Compound, Symmetry, Case, Functional, Result
Sc2InGaO6, R3, -0.75% biaxial strain in the (0001) plane, PBEsol, lattice constant a 5.261 Å; lattice constant c 14.10 Å; density 5.460 g/cm³; mean distance to the nearest neighbour 2.010 Å; shortest distance from In to its first shell of neighbours 2.106 Å; longest distance from In to its first shell of neighbours 2.257 Å
monoclinic CoNiO2, "P2/m, monoclinic", -3% biaxial strain parallel to (010), PBE, lattice constant a 2.941 Å; lattice constant b 3.012 Å; lattice constant c 4.126 Å; density 6.797 g/cm³; mean distance to the nearest neighbour 2.063 Å; shortest distance from Co to its first shell of neighbours 2.063 Å